DFT results

| formula | system | method | remark | result |
|---|---|---|---|---|
| corundum (Al2O3) | O vacancy complexed with C on the O site, total magnetic moment 1 μB for q = +1 and 0 μB for q = 0, metastable configuration at q = +1 | DD-r2SCAN | - | (+/0) level relative to the valence band maximum 5.21 eV; (+/0) level's depth below the conduction band minimum 4.94 eV |
| the aqueous cleavage of the Si-N bond of Si(NH2)2(OH)-N(SiH3)2 (a cluster model of silicon nitride) by two HF | 3 further explicit waters, etchant at 1 mol/L, its parts already together, associative path | r2SCAN-D4/SMD//B3LYP-D4 | this method missed its lab check; the change with temperature is unreliable; probably overstates the barrier, as another protonated group would leave first; ωB97M-V's Si-N barriers are far below those from measured etch rates | log10 of the per-bond transition state theory rate in s⁻¹ at 80 °C with 1 M preformed etchant complex 2.6 |